Calculated properties

With optB88-vdW//r²SCAN+rVV10, we obtain for the reaction Ru(dmpd)2 → C14H21Ru* + H* (by C-H scission; Ru(dmpd)2 = bis(2,4-dimethylpentadienyl)ruthenium) at a full inhibitor layer of butanethiol (bound by BuSH → C4H9S* + ½ H2; 6.1 per nm²) on bare Cu(111) (1.48 nm² cell) (remark: not checked against measurements; a surface atom is drawn up, over an unknown barrier; from a constrained structure, not a true saddle) an apparent barrier (transition state vs. separated reactants) of 4.26 eV, an E_TS − E_IS, with the adsorbed state as initial state (IS) of 4.87 eV and an inhibitor-induced shift in transition-state energy (inhibited minus uninhibited surface, each at its best site) of 3.89 eV.
Calculations on the reaction [C6H5O3P]H* + Ru(EtCp)2 → [C6H5O3P]Ru(EtCp)* + EtCpH (Ru(EtCp)2 = bis(ethylcyclopentadienyl)ruthenium) at a full inhibitor layer of phenylphosphonic acid (bound by PhPO3H2 → PC6H6O3* + ½ H2; 1.9 per nm²) on Ru (0001), bare (1.57 nm² of surface per supercell) with rev-vdW-DF2//r²SCAN+rVV10 (remark: not checked against measurements; from a constrained structure, not a true saddle) yield an apparent barrier (transition state vs. separated reactants) of 0.13 eV and an E_TS − E_IS, with the adsorbed state as initial state (IS) of 1.17 eV.